a (110)-oriented SrCaGe surface (space group F-43m, cubic) (t_film = 10.4 Å) was studied in PBEsol+D3(BJ), where its E_vac − E_VBM equals 2.33 eV.

Y4Pt6ZnPdCd4 (space group Cm, monoclinic) was studied in DFT-r2SCAN, where its calculated density equals 11.11 g/cc, its mean distance to the closest neighbouring atom equals 2.771 Å, its unit cell dimension a equals 19.28 Å, its b-axis length equals 4.584 Å, its cell parameter along the c axis equals 7.972 Å and its lattice angle β of the conventional cell equals 114.3 °.

Within DFT-PBEsol, arsenic replacing bismuth (As_Bi) in Zr6CuBi2 (space group P31m, trigonal) (1 out of 6) is found to have a DOS within ~0.4 eV of EF of 0.848 states/eV per atom.

Within DFT-PBEsol, a (110)-oriented Pt2Ni3 surface (space group I4/mmm, tetragonal) (t_film = 5.7 Å) is found to have a surface formation energy of 2.39 J/m^2.

Hafnium replacing vanadium (Hf_V) in Nb6VAl (space group Pm-3, cubic) (1 out of 4) was studied in r2SCAN-L, where its DOS within ~0.4 eV of EF equals 1.082 states/eV per atom.

Tellurium replacing copper (Te_Cu) in chalcopyrite CuBS2 (1 out of 8) was studied in DFT-r2SCAN (remark: doubtful: the cells may differ in a second way, such as a distortion that only some of them made, so their differences needn't come from the stated change), where its doped-site bond distance d_avg, averaged over the 4 nearest neighbours equals 2.596 Å.

Within PBEsol+D3(BJ), MgGaAlSeS2Te (space group P1, triclinic) (remark: doubtful) is found to have a me* of 0.30 m_e.

Within r2SCAN+rVV10, a neutral tin vacancy defect (Vac_Sn) (11-fold site) in Ca2Au3Sn2 (space group C2/m, monoclinic) (42 atoms per supercell) is found to have a DOS within ~0.4 eV of EF of 0.339 states/eV per atom.

Within HSE03, HgPbO3 (space group R-3, rhombohedral) is found to have a computed highest occupied to lowest unoccupied eigenvalue gap of 0.000 eV.

Within DFT-PBEsol, BaCoGa2 (space group P2_1/m, monoclinic) is found to have a computed electronic band gap of 0.00 eV.

Within DFT-PBEsol, CaPb3O2Po2 (space group Imma, orthorhombic) (remark: doubtful) is found to have a hole effective mass mh* harmonically averaged over directions of 0.362 m_e.

Within DFT-PBEsol, Cd2STe (space group Cm, monoclinic) is found to have a unit cell dimension a of 7.519 Å, a b-axis length of 4.361 Å, a cell parameter along the c axis of 14.51 Å, a calculated density of 5.452 g/cc, a mean distance to the closest neighbouring atom of 2.621 Å and a S–neighbour distance averaged over the 4 closest atoms of 2.583 Å.

Within DFT-PBEsol, a (001)-oriented slab of Au2Al (roughly 11 Å in thickness, outermost Au sites occupied by Cu) (remark: doubtful) is found to have a distance between the outermost atomic planes of 8.432 Å.

Within DFT-r2SCAN, La4AlSbSeS (space group P-1, triclinic) is found to have a DOS within ~0.4 eV of EF of 0.514 states/eV per atom and a mixing enthalpy with respect to P2/m La4AlSbSe2 and P2/m La4AlSbS2 of 4.280 meV atom⁻¹.

Within DFT-HSE06, a (100)-oriented Sr4CaS5 surface (space group I4/mmm, tetragonal) (t_film = 4.2 Å) is found to have a surface formation energy of 0.72 J/m^2.

Ga4SbAs3 (space group Amm2, orthorhombic) was studied in DFT-PBEsol, where its mixing enthalpy with respect to P42/mnm GaAs and P42/mnm GaSb equals 20.10 meV atom⁻¹.

Within HISS+SOC, a (100)-oriented Pb4SnS5 surface (space group C2/m, monoclinic) (t_film = 12.0 Å) is found to have a CBM depth below vacuum of 3.83 eV.

Within r2SCAN+D4, AlGa3P2As2 (space group P-1, triclinic) is found to have a hole effective mass mh* harmonically averaged over directions of 0.243 m_e and a mixing enthalpy with respect to P21/m Ga2PAs and P21/m Al2PAs of -6.337 meV atom⁻¹.

Within DFT (LDA), a (100)-oriented ZrCuGa surface (space group Pnma, orthorhombic) (t_film = 12.9 Å) is found to have a work function of 4.87 eV.

A (110) film of Ti3V (about 11 Å thick, with Ta for the outermost Ti) was studied in DFT-PBEsol, where its mean distance to the closest neighbouring atom equals 2.636 Å, its distance between the outermost atomic planes equals 9.052 Å and its distance from a substituted site to the nearest host atom in the film equals 2.617 Å.

Vanadium replacing chromium in scheelite-type strontium chromate (25% V-doped) was studied in BEEF-vdW, where its computed width of the largest electronic gap close to EF equals 2.364 eV and its computed highest occupied to lowest unoccupied eigenvalue gap equals 0.056 eV. Experiment gives undoped SrCrO4 (P21/c) a band gap of 2.44 eV.

A neutral copper vacancy defect (Vac_Cu) in AuCu2Zn (space group P4/mmm, tetragonal) (32 atoms per supercell, pure elements as reference) was studied in DFT-HSE06 (remark: doubtful: it includes the strain energy of another functional's geometry), where its E_form equals 0.63 eV.

Within DFT-r2SCAN, a (100)-oriented Nb3Al2 surface (space group P4/mbm, tetragonal) (t_film = 17.4 Å) is found to have a mean distance to the closest neighbouring atom of 2.614 Å, a height difference between the highest and lowest nuclei in the film of 16.21 Å and a shortest interatomic contact of 2.492 Å.

An ultrathin sheet of PdNb2S3Se3 (space group Cm, monoclinic) (2-layer slab) was studied in DFT (LDA) (remark: doubtful), where its work function equals 5.52 eV.